First-principles data

- Ge(100)-p(2×2) + 1.6 HF/nm², adsorbed on the bare buckled-dimer surface, surface unit cell of 1.28 nm²: r2SCAN+rVV10 (remark: from a provisional projection) mean F-Ge ICOHP (added F bonded to 1 Ge) -6.74 eV, mean F-Ge bond order ICOBI (added F bonded to 1 Ge) 0.66